DFT results

Within HSE06, Mn substituting for Co (9-fold site) in ZrCoZn [P31m] (1 in 9) is found to have a density of states within about 0.4 eV of the Fermi level of 0.570 states/eV per atom.
Within HSEsol, Ga2Al4N5As [Cm] is found to have a density of states within about 0.4 eV of the Fermi level of 0.021 states/eV per atom.
The neutral indium vacancy in a sheet of indium niobium oxide InNbO<sub>3</sub> (30-atom supercell) was studied in PBEsol (remark: doubtful), where its ionization potential equals 5.40 eV.
A (110) film of lanthanum copper oxide La<sub>3</sub>CuO<sub>6</sub> (~10 Å thick, indexed on the ordered crystal's axes) was studied in HSE06, where its electron affinity equals 3.91 eV.
Within PBEsol, Ge substituting for Al (next to 6 Pt and 6 W) in WPtAl [I-4m2] (1 in 8) is found to have a density of states within about 0.4 eV of the Fermi level of 0.484 states/eV per atom.
A lithium-for-gold substitution in intermetallic Ni<sub>2</sub>AuSn<sub>4</sub> [#166] (1-in-4 replacement) was studied in HSE06, where its density of states within about 0.4 eV of the Fermi level equals 0.294 states/eV per atom.
Within r2SCAN, the (100) surface of Zr2PdAl2 [P4/mbm] (12.9 Å film) is found to have a surface energy of 1.95 J/m².
Ga substituting for Zn in HfIr2Zn [Fm-3m] (1 in 8) was studied in PBEsol (remark: doubtful), where its density of states within about 0.4 eV of the Fermi level equals 0.411 states/eV per atom.